Calculated properties

- aqueous cleavage of the Si-Si bond of SiF₃-SiF₃ (a cluster model of silicon) by water, 3 further explicit waters, in pure water, associative path: ωB97M-V/SMD//B3LYP-D4 (remark: this method missed its lab check) INT3 free energy at 25 °C referenced to infinitely separated reactants (after bond scission, with a new group on the reaction center) 4.6 kJ mol⁻¹, Gibbs free energy of the product complex relative to the separated reactants at 25 °C -125.5 kJ mol⁻¹
- the aqueous cleavage of the Si-N bond of Si(NH2)2(OH)-NHSiH3 (a cluster model of silicon nitride) by H3PO4, 3 further explicit waters, etchant at 1 mol/L, associative path: LC-ωPBE-D3(BJ)/SMD//B3LYP-D4 (remark: this method missed its lab check) ΔG(INT3, adduct) vs. separated reactants at 25 °C -47.4 kJ mol⁻¹, Gibbs energy ΔG of the 3-fold H-transfer transition state TS4 referenced to the separate reactants at 25 °C -16.0 kJ mol⁻¹, free energy of the adduct INT4 relative to the isolated reactants at 25 °C -63.9 kJ mol⁻¹, G(TS5, Si–N cleavage) − G(separated reactants) at 25 °C -27.2 kJ mol⁻¹
- the aqueous cleavage of the Si-O bond of Si(OH)3-OSi(OH)3 (a cluster model of SiO2) by HF, 1 further explicit water, etchant at 1 mol/L, associative path: r²SCAN-D4/SMD//B3LYP-D4 (remark: this method missed its lab check) ΔG(INT3, adduct) vs. separated reactants at 25 °C 31.1 kJ mol⁻¹, Gibbs free energy of the product complex relative to the separated reactants at 25 °C 0.5 kJ mol⁻¹
- Si–N bond rupture upon H₃PO₄ attack on the silicon nitride model compound SiF₃-NHSiF₃ in aqueous media, 3 further explicit waters, etchant at 1 mol/L, associative path: PBE0-D3(BJ)/SMD//B3LYP-D4 (remark: this method missed its lab check) ΔG(INT3, adduct) vs. separated reactants at 25 °C -8.7 kJ mol⁻¹, ΔG(separated reactants → TS4) at 25 °C (H transfer with Si–N bond breaking) 5.4 kJ mol⁻¹, Gibbs free energy of the product complex relative to the separated reactants at 25 °C -14.8 kJ mol⁻¹
- the aqueous cleavage of the B-N bond of B(NH2)2-NHB(NH2)2 (a cluster model of boron nitride) by water (helped by H3PO4), 3 further explicit waters, etchant at 1 mol/L, associative path: LC-ωPBE-D3(BJ)/SMD//B3LYP-D4 (remark: this method missed its lab check) ΔG(INT3, adduct) vs. separated reactants at 25 °C -67.9 kJ mol⁻¹, Gibbs energy ΔG of the 3-fold H-transfer transition state TS4 referenced to the separate reactants at 25 °C -5.0 kJ mol⁻¹, free energy of the adduct INT4 relative to the isolated reactants at 25 °C -51.8 kJ mol⁻¹, G(TS5, B–N cleavage) − G(separated reactants) at 25 °C -5.6 kJ mol⁻¹, Gibbs free energy of the product complex relative to the separated reactants at 25 °C -90.0 kJ mol⁻¹
- SiF₃-NHSiH₃ + H₃O⁺ acid hydrolysis reaction in water (Si–N cleavage, silicon nitride cluster model), 2 further explicit waters, etchant at 1 mol/L, associative path: DLPNO-CCSD(T)/CBS//B3LYP-D4 plus ωB97M-V/SMD solvation (remark: this method missed its lab check) ΔG(INT3, adduct) vs. separated reactants at 25 °C 0.1 kJ mol⁻¹, ΔG(separated reactants → TS4) at 25 °C (H transfer with Si–O bond breaking) 39.5 kJ mol⁻¹, free energy of the adduct INT4 relative to the isolated reactants at 25 °C 10.0 kJ mol⁻¹, Gibbs energy of the fifth transition state relative to the separated reactants (Si-N breaks and 2 H transfers, 25 °C) 27.2 kJ/mol, Gibbs free energy of the product complex relative to the separated reactants at 25 °C -41.2 kJ mol⁻¹
- cleavage of the Si–O bond by aqueous H₂F₃⁻ in the Si(OSiH₃)F₂-OSiH₃ cluster model of SiO₂, 3 further explicit waters, etchant at 1 mol/L, associative path: ωB97M-V/C-PCM//B3LYP-D4 (remark: this method missed its lab check) ΔG(INT3, adduct) vs. separated reactants at 25 °C 5.2 kJ mol⁻¹
- the aqueous cleavage of the Hf-N bond of Hf(OH)3-NH2 (a cluster model of the oxidised surface of a nitride of Hf) by H2O2 (keeping its O-O bond), 3 further explicit waters, etchant at 1 mol/L, a path on which the metal first binds the new group: ωB97M-V/C-PCM//B3LYP-D4 (remark: this method missed its lab check; includes the metal's uptake of water; the metal may hold too few waters) free energy of intermediate 3 with respect to the isolated reactants at 25 °C (bond not yet cleaved, metal bearing a new group other than water) -143.8 kJ mol⁻¹, ΔG(isolated reactants → Hf–N cleavage TS4) at 25 °C -90.8 kJ mol⁻¹, Gibbs free energy of the product complex relative to the separated reactants at 25 °C -130.4 kJ mol⁻¹
- silicon–oxygen bond rupture by HF₂⁻ together with NH₄⁺ in water for the Si(CH₃)(OH)₂–OSi(OH)₃ cluster representing a low-k organosilicate, 3 further explicit waters, etchant at 1 mol/L, its parts already together, associative path: ωB97M-V/SMD//B3LYP-D4 (remark: this method missed its lab check) ΔG(INT3, adduct) vs. separated reactants at 25 °C 47.8 kJ mol⁻¹, Gibbs free energy of the product complex relative to the separated reactants at 25 °C 9.7 kJ mol⁻¹
- Si–N bond scission by NH₄⁺/HF₂⁻ in water for the Si(OH)F₂-NHSiH₃ cluster model of silicon nitride, 3 further explicit waters, etchant at 1 mol/L, its parts already together, associative path: ωB97M-V/SMD//B3LYP-D4 (remark: this method missed its lab check) ΔG(INT3, adduct) vs. separated reactants at 25 °C -17.1 kJ mol⁻¹, ΔG(separated reactants → TS4) at 25 °C (H transfer with Si–N bond breaking) -1.0 kJ mol⁻¹, Gibbs free energy of the product complex relative to the separated reactants at 25 °C -45.3 kJ mol⁻¹
- Si-O bond-breaking step in wet etching of Ga silicate by aqueous HF plus H₃O⁺ (cluster model SiF₃-OGa(OH)₂(H₂O)), 3 further explicit waters, etchant at 1 mol/L, its parts already together, associative path: r²SCAN-D4/SMD//B3LYP-D4 (remark: this method missed its lab check; includes the metal's uptake of water; the metal may hold too few waters; forms with a further bridge, which can be much lower, were left out) ΔG(INT3, adduct) vs. separated reactants at 25 °C -70.3 kJ mol⁻¹, ΔG(isolated reactants → Si–O cleavage TS4) at 25 °C -28.0 kJ mol⁻¹, Gibbs free energy of the product complex relative to the separated reactants at 25 °C -44.8 kJ mol⁻¹
- the aqueous cleavage of the Si-O bond of SiF3-OSiH3 (a cluster model of SiO2) by acetic acid, 3 further explicit waters, etchant at 1 mol/L, associative path: LC-ωPBE-D3(BJ)/SMD//B3LYP-D4 (remark: this method missed its lab check) ΔG(INT3, adduct) vs. separated reactants at 25 °C 30.7 kJ mol⁻¹, ΔG(isolated reactants → Si–O cleavage TS4) at 25 °C 53.9 kJ mol⁻¹, Gibbs free energy of the product complex relative to the separated reactants at 25 °C 31.3 kJ mol⁻¹
- OH⁻-induced Ge–O bond breaking in the oxidized-SiGe model compound Ge(OH)F₂-OSiH₃ in water, 3 further explicit waters, etchant at 1 mol/L, associative path: ωB97M-V/C-PCM//B3LYP-D4 (remark: this method missed its lab check) ΔG(INT3, adduct) vs. separated reactants at 25 °C -84.3 kJ mol⁻¹, Gibbs energy ΔG of the 2-fold H-transfer transition state TS4 referenced to the separate reactants at 25 °C -47.7 kJ mol⁻¹, free energy of the adduct INT4 relative to the isolated reactants at 25 °C -69.6 kJ mol⁻¹, G(TS5, Ge–O cleavage) − G(separated reactants) at 25 °C -68.3 kJ mol⁻¹, Gibbs free energy of the product complex relative to the separated reactants at 25 °C -96.3 kJ mol⁻¹
- Si–N bond cleavage in the silicon nitride cluster model Si(NHSiH₃)(NH₂)₂-NHSiH₃ by HF with HCl in aqueous solution, 3 further explicit waters, etchant at 1 mol/L, its parts already together, associative path: r²SCAN-D4/SMD//B3LYP-D4 (remark: this method missed its lab check) ΔG(INT3, adduct) vs. separated reactants at 25 °C -119.5 kJ mol⁻¹, ΔG(isolated reactants → Si–N cleavage TS4) at 25 °C -112.7 kJ mol⁻¹, Gibbs free energy of the product complex relative to the separated reactants at 25 °C -126.5 kJ mol⁻¹
- the aqueous cleavage of the Si-N bond of Si(NHSiH3)(NH2)2-NHSiH3 (a cluster model of silicon nitride) by H2F3⁻, 3 further explicit waters, etchant at 1 mol/L, associative path: LC-ωPBE-D3(BJ)/SMD//B3LYP-D4 (remark: this method missed its lab check) ΔG(INT3, adduct) vs. separated reactants at 25 °C -63.1 kJ mol⁻¹, free energy of the adduct INT4 relative to the isolated reactants at 25 °C -35.3 kJ mol⁻¹, G(TS5) − G(separated reactants) for H transfer at 25 °C -30.9 kJ mol⁻¹, relative free energy ΔG of the adduct IM5 at 25 °C (separated reactants taken as zero) -36.4 kJ mol⁻¹, Gibbs energy of the sixth activated complex (Si-N cleavage) minus the summed Gibbs energies of the isolated reactants at 25 °C -24.4 kJ mol⁻¹, Gibbs free energy of the product complex relative to the separated reactants at 25 °C -73.2 kJ mol⁻¹
- wet-etch step in which aqueous F⁻ together with NH₄⁺ breaks the Si-O bond of Si(OH)F₂-OSi(OH)₃ (cluster model for SiO₂), 3 further explicit waters, etchant at 1 mol/L, its parts already together, associative path: ωB97M-V/SMD//B3LYP-D4 (remark: this method missed its lab check) ΔG(INT3, adduct) vs. separated reactants at 25 °C 27.1 kJ mol⁻¹, Gibbs free energy of the product complex relative to the separated reactants at 25 °C -16.9 kJ mol⁻¹